Crystal  Symmetry  System  Functional  Remark  Result
ZrMoS4 (zirconium molybdenum sulfide)  Cm, no. 8  -  GFN1-xTB (tight binding)  doubtful: it relaxed to a cell whose proportions differ from the given one's by over 8%  softest optical mode frequency at q = 0 (negative if unstable) 96.85 cm^-1
Ag1 Ge1 Hg1 Na1 S1 Se3  P1, no. 1  (010) in-plane biaxial strain of -1%  PBEsol  -  softest optical mode frequency at q = 0 (negative if unstable) 25.66 cm^-1
IGZO  R3m, no. 160  +1% axial strain in the [0001] direction  PBEsol  -  softest optical mode frequency at q = 0 (negative if unstable) 86.33 cm^-1; orientation-averaged phonon thermal conductivity at 300 K 20.89 W/(m K); lattice thermal conductivity perpendicular to the c axis at 300 K 23.30 W/(m K); κL,c(300 K) 16.06 W/(m K); average lattice thermal conductivity of the isotopically pure crystal at 300 K 21.31 W/(m K)
Cd2MgSeTe2  C2  -  r²SCAN  -  softest optical mode frequency at q = 0 (negative if unstable) 25.88 cm^-1; orientation-averaged phonon thermal conductivity at 300 K 0.889 W/(m K); average lattice thermal conductivity of the isotopically pure crystal at 300 K 0.892 W/(m K)
intermetallic LaFeGa5  P4/mmm, no. 123  -  MACE-MPA-0 (machine-learned potential)  not the ground state  softest optical mode frequency at q = 0 (negative if unstable) 22.65 cm^-1
GaBNP  P3m1  -  r²SCAN  -  softest optical mode frequency at q = 0 (negative if unstable) -191.6 cm^-1
Mo2CoB2 (molybdenum cobalt boride)  Immm, no. 71  (001) in-plane biaxial strain of +1%  r²SCAN  -  softest optical mode frequency at q = 0 (negative if unstable) 212.7 cm^-1
CuAl  Pm-3m  +2.4% biaxial strain in the (001) plane  PBEsol  -  softest optical mode frequency at q = 0 (negative if unstable) 247.3 cm^-1
intermetallic MnFe2Pb3  Cmmm, no. 65  -  r²SCAN  -  softest optical mode frequency at q = 0 (negative if unstable) 54.18 cm^-1
Ca2HfZrSbP3  Pm  +0.5% biaxial strain in the (001) plane  PBEsol  -  softest optical mode frequency at q = 0 (negative if unstable) 82.87 cm^-1
Sc2In2AlN5 (scandium indium aluminum nitride)  C2/m, no. 12  -  PET-OMat-S (machine-learned potential)  -  softest optical mode frequency at q = 0 (negative if unstable) 105.2 cm^-1; orientation-averaged phonon thermal conductivity at 300 K 4.459 W/(m K); average lattice thermal conductivity of the isotopically pure crystal at 300 K 4.460 W/(m K)
CuScSe2 (copper scandium selenide)  P3m1, no. 156  -  PET-MAD-S 1.6 (machine-learned potential)  -  softest optical mode frequency at q = 0 (negative if unstable) 78.06 cm^-1
intermetallic Ti3TaRu4  P4/mmm, no. 123  -  PET-OMat-S (machine-learned potential)  -  softest optical mode frequency at q = 0 (negative if unstable) 72.37 cm^-1
calcium nitride  P-3m1, no. 164  (10-10) in-plane biaxial strain of +2.4%  r²SCAN  -  softest optical mode frequency at q = 0 (negative if unstable) 110.5 cm^-1
F2 Fe1 O2 Pb2  I4/mmm, no. 139  -  PET-OMat-S (machine-learned potential)  -  softest optical mode frequency at q = 0 (negative if unstable) -36.07 cm^-1
Pt2 S3 Se5 Ti2  Pm, no. 6  +2.25% axial strain in the [001] direction  rVV10  -  softest optical mode frequency at q = 0 (negative if unstable) -80.65 cm^-1
In7NSb6  R3m  -  SevenNet-l3i5 (machine-learned potential)  -  softest optical mode frequency at q = 0 (negative if unstable) -42.04 cm^-1
KBiTe2 (potassium bismuth telluride)  R3m, no. 160  P = 3 GPa  r²SCAN  -  softest optical mode frequency at q = 0 (negative if unstable) 71.07 cm^-1; ⟨ε∞⟩ 10.35; mean long-wavelength refractive index 3.218
Cd6SnO8 (cadmium tin oxide)  Fm-3m, no. 225  -  r²SCAN  -  softest optical mode frequency at q = 0 (negative if unstable) 62.70 cm^-1; orientation-averaged phonon thermal conductivity at 300 K 4.361 W/(m K); average lattice thermal conductivity of the isotopically pure crystal at 300 K 4.391 W/(m K)
SrSc2SnO6 (strontium scandium tin oxide)  R3, no. 146  P = 4 GPa  PBEsol  -  softest optical mode frequency at q = 0 (negative if unstable) 120.9 cm^-1; ⟨ε∞⟩ 4.500; mean long-wavelength refractive index 2.121; birefringence n∥ − n⊥ relative to the optic axis -0.076
Na2 P1 Se4 Tl1  I-42m, no. 121  P = 2 GPa  PBEsol  -  softest optical mode frequency at q = 0 (negative if unstable) -31.27 cm^-1; ⟨ε∞⟩ 6.934; mean long-wavelength refractive index 2.633; birefringence n∥ − n⊥ relative to the optic axis 0.252
Ba2SrNa  F-43m  -  MACE-MPA-0 (machine-learned potential)  -  softest optical mode frequency at q = 0 (negative if unstable) 59.00 cm^-1
Be2Cd2ZnTe5 (beryllium cadmium zinc telluride)  R3m, no. 160  -  r²SCAN  -  softest optical mode frequency at q = 0 (negative if unstable) 26.00 cm^-1
W  Pm-3n  +1% uniaxial strain along [110], other dimensions held  HSE06  -  softest optical mode frequency at q = 0 (negative if unstable) 97.00 cm^-1